{"compound": "glassy ZnSnO3", "system": "one H2 molecule", "method": "r²SCAN+rVV10", "remark": "not checked against measurements; a learned potential made the glass; for the intact gas, which may also react with the glass; in some cells one of the path's saddles is unconfirmed, so the barrier may be too low, or a lower path may be missing, or the gas reacts beyond the saddle, or the energy may include a settling of the glass, or a lower site may be missing", "median migration energy E_m of 3 model cells (deepest site to the peak of the lowest-barrier path across the glass) [eV]": 1.47, "E_diff incl. ZPE (top of easiest path through the glass vs. lowest site, median of 3 cells) [eV]": 1.48}
{"compound": "Si3H8 adsorbed on Co/Si-terminated CoSi(100) precovered with 2.6 acac per nm²", "system": "1.56 nm² cell, acac: acetylacetonate", "method": "RPBE//rev-vdW-DF2", "remark": "the same calculation in rev-vdW-DF2 missed its lab check on clean surfaces; an adsorbate has partly split; it may split as it lands; an adsorbed state may be short-lived; the clean surface's cell may differ in width", "ΔΔE_ads vs. clean surface (positive = weaker binding) [eV]": 1.80}
{"compound": "a-InGaZnO (In:Ga:Zn = 10:1:1)", "system": "O atom (bonded to 3 In and 1 Zn; 2.85 Å from the defect) at an O vacancy (charge +2; the missing O was bonded to 3 In and 1 Zn; nearest metals In at 2.0 Å, Zn at 2.2 Å, In at 2.2 Å, In at 2.9 Å and Zn at 3.1 Å)", "method": "HSE06 on r²SCAN geometries", "remark": "such values missed their lab check; a learned potential made the glass; includes a lasting rearrangement of the glass", "¹⁷O QCC (C_Q) [MHz]": 3.24}
{"compound": "surface reaction N2O_ads → N2_ads + O_ads on Ir(111) with 9.7 × 10¹⁴ cm⁻² of preadsorbed O", "system": "surface cell area 1.03 nm²", "method": "optB88-vdW//rev-vdW-DF2", "remark": "the same calculation in rev-vdW-DF2 missed its lab check on clean surfaces' barriers; the layer rearranges into a higher form than its reference, and a lower one may exist; the search may have missed a lower arrangement of the layer", "energy barrier for the surface reaction from the adsorbed initial state [eV]": 0.81, "E_TS − E(separately adsorbed products) [eV]": 1.85, "E_TS − E(gas-phase reactant) [eV]": 0.51}
{"compound": "H-covered InN(0001)", "system": "reaction In(CH3)3(g) + H* → In(CH3)2* + CH4(g) (exchange with a surface group; the molecule's C atom bonds to the surface group's H atom, and the rest of the molecule stays on the surface) at a surface In atom, H on three top atoms in four, 1.30 nm² cell", "method": "transition-state theory on RPBE//r²SCAN+rVV10", "remark": "not checked against measurements; a carrier lies partly on the slab's underside; other bonds change too", "log10 of the reaction rate per free site in s⁻¹ from the gas at 1 Torr and 400 °C": -8.4, "log10 of the reaction rate per free site in s⁻¹ from the gas at 1 Torr and 550 °C": -6.9, "log10 of the reaction rate per free site in s⁻¹ from the gas at 1 Torr and 700 °C": -5.8}
{"compound": "a-InGaZnO (In:Ga:Zn = 2:3:1)", "system": "O atom (neighbours In at 2.04 Å (which has 5 O), In at 2.10 Å (6 O), In at 2.34 Å (4 O); 1.99 Å from the defect) at an O vacancy holding one H (charge -1; as H on metal; the missing O was bonded to 3 In and 1 Ga; nearest metals Ga at 2.0 Å, In at 2.3 Å, In at 2.3 Å, In at 2.4 Å and Ga at 2.8 Å)", "method": "DFT-r2SCAN", "remark": "such values missed their lab check; a learned potential made the glass; it may ionize in a larger cell; metals trap two of the electrons, and in HSE06 such forms are almost never as stable as charge +1; includes a lasting rearrangement of the glass", "¹⁷O QCC (C_Q) [MHz]": -4.41, "asymmetry parameter η of the electric field gradient tensor": 0.40}
{"compound": "solid MnCl2", "space_group": "R-3m", "system": "etch reaction MnCl2(s) + CF3COOH(g) → MnCl(CF3COO)(g) + HCl(g)", "method": "ωB97M-V//r²SCAN+rVV10", "remark": "only r2SCAN+rVV10 has a lab check's verdict", "ΔE_rxn per atom removed (overall reaction) [eV]": 2.63}
{"compound": "H-covered Ge(110) with one adatom bound to each topmost Ge", "system": "etch step (*Ge)(*GeH)2GeCl + HF(g) → (*Ge)(*GeH)GeClF + *GeH2 (HF breaking the Ge-Ge chain bond), 1.36 nm² surface cell", "method": "HSE06-D3(BJ)//r²SCAN+rVV10 with a ωB97M-V cluster correction", "remark": "not checked against measurements", "energy of adsorption before reaction (negative = favourable) [eV]": -0.27, "reaction energy from separated reactants to product [eV]": 0.96}
{"compound": "wurtzite gallium nitride", "space_group": "P63mc", "system": "phosphorus-on-nitrogen substitution next to a nitrogen monovacancy, M_tot = 1 μ_B at q = +2, M_tot = 0 μ_B at q = +1", "method": "r²SCAN + one-dimensional multiphonon theory with HSE06 coupling", "remark": "one charge is never the lowest (negative U); one charge would lose its carrier to a band; from an extrapolated curve; other routes probably dominate; such values missed their lab check badly, and real capture can be far faster", "σ_n(T = 300 K) for direct multiphonon capture of an electron at a defect of charge +2 [cm²]": 4.3e-22}
{"compound": "amorphous oxide of Ga and Zn in the atomic ratio 1:1", "system": "O atom (bonded to 2 Ga and 1 Zn at 1.85 to 1.91 Å), quenched sample no. 4, free of defects", "method": "r²SCAN with semicore states", "remark": "such values missed their lab check; a learned potential made the glass", "¹⁷O QCC (C_Q) [MHz]": 5.47}
{"compound": "Ruddlesden-Popper Sr5Ti4O13 with 2 Sr replaced by Ca per 2 formula units", "system": "lowest arrangement found, stress-free, space group Cc, the ideal Ruddlesden-Popper cell's axes a ≤ b, single domain at 0 K and fixed strain", "method": "DFT-PBEsol", "remark": "the same calculation in r2SCAN+rVV10 missed its lab check; a very soft mode makes the permittivity uncertain along one axis; functionals disagree over twofold along one direction; the cell is polar, so this may be a frozen ferroelectric's response", "mean zero-frequency dielectric permittivity ε(0)": 370, "ε_s along a": 530, "b-axis static dielectric constant": 530, "zero-frequency relative permittivity for E ∥ c": 51.1}
{"compound": "baddeleyite-type hafnia", "system": "carbon-on-oxygen substitution next to a tin-on-hafnium substitution, on O bonded to 3 Hf at 2.08 Å on average, magnetization 0 μB per cell at charge +2 and 1 μB per cell at charge +1, not the lowest-energy form at charge +1", "method": "DFT-HSE06", "remark": "it has rearranged away from the named sites; one charge is never the lowest (negative U); such barriers missed their lab check, and real ones can be far lower", "Marcus barrier for electron capture in charge state +2 [eV]": 0.00}
{"compound": "rutile titanium dioxide", "space_group": "P42/mnm", "system": "osmium-on-titanium substitution, charge +3, spin 1/2, about D2h symmetry, nucleus: O with 3 Ti at 1.91 to 1.97 Å, 5.45 Å from the atom with the most spin, mean of 4 alike", "method": "DD-PBE0 on HSE06 geometries", "isotropic hyperfine interaction with the oxygen-17 nucleus [MHz]": -2.20, "A_dip(¹⁷O) (A∥ = A_iso + 2A_dip) [MHz]": -0.14, "C_Q(¹⁷O) [MHz]": 1.41, "N↑ − N↓ in the atom's Voronoi cell [electrons]": 0.001}
{"compound": "Ba4Zr3O10 in the Ruddlesden-Popper structure", "system": "(001) film at -2% biaxial strain, space group Cmce", "method": "r²SCAN+rVV10", "remark": "not checked against measurements; the Ruddlesden-Popper cell can't hold tilts that may lower it", "average bond length d_av of Ba [Å]": 2.876, "shortest Ba bond length [Å]": 2.666, "effective CN of Ba atoms": 9.9, "largest barium shift from the ideal position [Å]": 0.08, "average bond length d_av of Zr [Å]": 2.083, "shortest Zr bond length [Å]": 2.062}
{"compound": "rhombohedral bismuth telluride", "space_group": "R-3m", "system": "vanadium-on-bismuth substitution", "method": "DFT-HSE06", "remark": "this method missed its lab check on levels", "300 K emission peak width (FWHM) for capture of a CBM electron by the 0 charge state [eV]": 0.23}
{"compound": "cubic Y2O3", "space_group": "Ia-3", "system": "Zn on Y's site, on the Y site with 6 O neighbours at a mean 2.28 Å, net spin 1 μB at charge 0 and 0 μB at charge -1", "method": "DFT-HSE06", "remark": "the same atoms are lower as another defect; the carrier changes its orbital on the way; the host also self-traps holes; such barriers missed their lab check, and real ones can be far lower", "Marcus-theory energy barrier to hole capture, initial charge -1 [eV]": 0.00}
{"compound": "(101) surface of α-cristobalite SiO2 with 4.9 Q³ silanols/nm²", "system": "band of the rock of CH3 bonded to Si (mixed with the antisymmetric Si-C stretch of CH3 bonded to Si; the 3rd highest in wavenumber of 3 such; one mode per cell) at the reacting site before the step O-SiMe3* + BCl3 → O-BCl2* + SiMe3Cl (earlier: SiMe3(NMe2) binds at O-H and loses NMe2 as HNMe2), cell area 1.6 nm²", "method": "r²SCAN+rVV10", "remark": "such values missed their lab check in r2SCAN+rVV10", "harmonic frequency [cm⁻¹]": 694, "harmonic wavenumber ν̃ of the deuterated analogue (D instead of H) [cm⁻¹]": 558}
{"compound": "dissociation Si2H6* → SiH3SiH2* + H* on the mixed Ru/Si-terminated RuSi(110) surface (CsCl structure) precovered with 3.1 PF3 per nm²", "system": "surface cell area 0.97 nm²", "method": "harmonic transition-state theory on RPBE//rev-vdW-DF2", "log10 of the reactive sticking coefficient at 300 °C, neglecting site blocking by the layer": -6.0}
{"compound": "β-gallium(III) oxide", "space_group": "C2/m", "system": "hafnium-on-gallium substitution next to a gallium monovacancy, at Ga sites with 4 O neighbors (average 1.84 Å) and 4 O neighbors (average 1.84 Å), spin moment 1 μB in the -1 charge state and 0 μB in the -2 charge state, with the -2 charge state in a metastable structure", "method": "DFT-r2SCAN", "remark": "it has rearranged away from the named sites; one charge is never the lowest (negative U); this method missed its lab check", "E(−/2−) - E_VBM [eV]": 1.33, "E_CBM - E(−/2−) [eV]": 1.69}
{"compound": "the gas-phase dissociative electron attachment e⁻ + Cr(OAc)3 → Cr(OAc)2 + OAc⁻", "method": "ωB97M-V//ωB97X-D3(BJ)", "remark": "not checked against measurements", "thermodynamic threshold (T = 0 K) [eV]": 0.39}
{"compound": "gaseous SnF(hmds)", "system": "name: (bis(trimethylsilyl)amido)fluorotin", "method": "B2GP-PLYP-D3(BJ)//ωB97X-D3(BJ)", "remark": "not checked against measurements", "first vertical ionization energy [eV]": 8.90, "first adiabatic ionization energy [eV]": 8.12, "VEA [eV]": 0.63, "AEA [eV]": 1.00, "VDE (anion) [eV]": 1.37}
{"compound": "amorphous Ta2O5 slab terminated with OH at an areal density of 4.7 nm⁻²", "system": "etch step *Ta + *OH + HF(g) + H2O(g) → *Ta-F + H2O(g) + H2O(g) (HF turning OH into H2O, with H2O as the proton's relay), at a site with one Ta that starts bonded to O at 1.88, O at 1.89, O at 1.90, O at 1.91 and O at 2.05 Å, 1.27 nm² cell", "method": "transition-state theory on RPBE//r²SCAN+rVV10", "remark": "not checked against measurements; one patch of a glass that a learned potential made; the saddle may be that of another motion; the surface is metastable, as it has a lower form", "log10 of the rate constant in s⁻¹ for reaction from the adsorbed state at 25 °C": 3.3, "log10 of the rate constant in s⁻¹ for reaction from the adsorbed state at 250 °C": 6.9, "log10 of the rate constant in s⁻¹ for reaction from the adsorbed state at 600 °C": 8.9}
{"compound": "reaction Ru(EtCp)2* → Ru(cyclo[C(CH2CH3)CCHCHCH])(EtCp)* + H* on Ru(10-15) precovered with 11.8 H per nm²", "system": "surface cell area 1.69 nm²", "method": "harmonic transition-state theory on rev-vdW-DF2", "remark": "this method missed its lab check on clean surfaces' barriers; an adsorbate's ring lies on the surface, and has nearly left its metal; an adsorbed state may be short-lived; may be too fast, as any rise to the separated fragments isn't counted", "200 °C forward rate constant, log10(k/s⁻¹)": 4.4, "300 °C forward rate constant, log10(k/s⁻¹)": 6.0, "400 °C forward rate constant, log10(k/s⁻¹)": 7.1}
{"compound": "product complex in the MoF5 + GeH3F abstraction channel of the gas-phase MoF6 + GeH3 reaction", "system": "spin doublet", "method": "ωB97X-D3(BJ)", "length of the Mo–F bond that is cleaved in the reaction [Å]": 2.19, "Mo–F Mayer BO (bond cleaved in the reaction)": 0.27, "Ge–F distance (bond formed in the reaction) [Å]": 1.82, "Ge-F Mayer bond order (bond formed by the reaction)": 0.64}
{"compound": "SiO2 layer on the 4H-SiC(1-100) surface", "system": "Si atom (bonded to 3 C at 1.86 to 1.88 Å; 0.0 Å from the defect's centre; 0.4 Å into the 4H-SiC from the interface) at a Si dangling bond (backed by three C) (charge 0; spin moment 1 μB; 0.4 Å into the 4H-SiC from the interface) in a stack", "method": "HSE06 ΔSCF", "remark": "atoms' shifts narrowly missed their lab check; one small model of the interface; the mean of any spin-split line; the frozen core made Si's shifts 12% too large in test molecules", "Si 2p core-level shift (CLS) referenced to the average binding energy inside the 4H-SiC with the defect absent [eV]": -0.30}
{"compound": "fragmentation of surface-bound Nb(CH3)3Cl2 into Nb(CH3)2Cl2 and CH3 adsorbates on Si-terminated NbSi2(10-12) after preadsorption of 7.8 × 10¹⁴ Cl atoms/cm²", "system": "surface cell area 1.53 nm²", "method": "harmonic transition-state theory on optB88-vdW//rev-vdW-DF2", "remark": "the same calculation in rev-vdW-DF2 missed its lab check on clean surfaces' barriers; the layer has a lower arrangement that the search missed; the surface itself rearranges; any barrier to entering the layer is left out; DFT didn't follow the whole path; may be too fast, as any rise to the separated fragments isn't counted", "log10 of the reactive sticking coefficient at 300 °C, neglecting site blocking by the layer": -5.9}
{"compound": "(111)-oriented Si surface capped with H atoms", "system": "reaction GeH3SiH3(g) + H* → SiH3* + GeH4(g) (exchange with a surface group; the molecule's Si atom gives one of its own H atoms to the leaving group, and takes the surface's) at a surface Si atom, 1.15 nm² supercell", "method": "r²SCAN+rVV10", "remark": "so low a frequency is only rough", "TS imaginary frequency (lower bound) [cm⁻¹]": 105}
{"compound": "sinoite (disilicon dinitride oxide)", "system": "aluminum-on-silicon substitution next to a phosphorus-on-silicon substitution, charge -1, spin 1/2, about C1 symmetry, nucleus: Si with 1 O at 1.62 Å and 3 N at 1.70 to 1.72 Å, 3.03 Å from the atom with the most spin", "method": "DFT-HSE06", "remark": "this charge is never the stable one", "N↑ − N↓ in the atom's Voronoi cell [electrons]": 0.011, "s contribution to the site's PAW-sphere spin magnetisation [electrons]": -0.001, "integrated p spin density inside the atomic PAW sphere [electrons]": 0.002, "atomic d spin population ρ_d (PAW sphere) [electrons]": 0.004}
{"compound": "a-Al2O3 on a-InGa3Zn2O8", "system": "In atom (bonded to 6 O at 2.05 to 2.49 Å; 2.5 Å from the defect's centre; 1.5 Å into the amorphous InGa3Zn2O8 from the interface) at an O vacancy with added 2 H (charge +2; 0.1 Å into the amorphous Al2O3 from the interface) in a stack", "method": "r²SCAN ΔSCF on HSE06 geometries", "remark": "atoms' shifts narrowly missed their lab check; one small model of the interface; includes a wider rearrangement of the stack", "ΔBE (In 3d, same atom, with defect minus without) [eV]": 0.79}
{"compound": "CuAu-type InGaAs2", "system": "silver-on-gallium substitution, In and Ga in alternate (001) planes (the real alloy is mostly random), charge 0, atom: Ga with 4 As at 2.42 to 2.49 Å, 4.3 Å from the defect", "method": "DFT-r2SCAN", "remark": "the ground state's spin is unsure", "net Bader charge on Ga in the ground state [e]": 0.67, "Bader charge difference Δq of Ga (defective minus pristine crystal) [e]": -0.01}
{"compound": "Ni(111) with 1.2 Br/nm² on the terrace", "system": "etch step *NiBr + *Br → NiBr2(g) (the Ni is an adatom, and takes Br from the terrace), 0.83 nm² surface cell", "method": "RPBE//r²SCAN+rVV10", "remark": "not checked against measurements; a higher saddle may lie on the way", "energy barrier [eV]": 0.06, "reverse barrier from the adsorbed products [eV]": 0.17}
{"compound": "interstitial Cl in a non-crystalline In-Ga-Zn mixed oxide (In:Ga:Zn = 2:1:1 by moles of metal)", "system": "averaged across sites", "method": "HISS + transition-state theory with r²SCAN prefactors", "remark": "a learned potential made the glass; not checked against measurements; a lower hop is often missed; one hop doesn't show how mobile it is", "decimal logarithm of the per-second rate for Cl hopping to another site over the lowest barrier, charge -1, at 100 °C": -10.0, "decimal logarithm of the per-second rate for Cl hopping to another site over the lowest barrier, charge -1, at 250 °C": -3.3, "decimal logarithm of the per-second rate for Cl hopping to another site over the lowest barrier, charge -1, at 400 °C": 0.4}